The reaction AlCl3(g) → AlCl2* + Cl* (dissociative adsorption; AlCl2 goes to the N atom and Cl to the Ga atom) at two bonded surface atoms (bare Ga and bare N) on clean (11-20)-oriented GaN surface (simulation cell of area 1.14 nm²) was studied in r2SCAN+rVV10, where its Al-N distance at the transition state (a bond that the reaction forms) equals 1.85 Å, its Cl-Ga distance at the transition state (a bond that the reaction forms) equals 2.17 Å and its Al-Cl distance at the transition state (a bond that the reaction breaks) equals 4.19 Å.